Calculated properties

Al4La7CsSi4As2Te2 in R-3m, No. 166 by r2SCAN+rVV10 → enthalpy of formation -1.12 eV per atom